| formula | space group | theory | interstitial electron count per f.u. |
|---|---|---|---|
| RuZrHf2 | P4/mmm | r2SCAN | 0.08 |
| SnBa3 | P63/m | r2SCAN | 0.22 |
| YCaSb | I4/mmm | r2SCAN+rVV10 | 0.21 |
| Sr12As6N | R-3 | r2SCAN+rVV10 | 0.35 |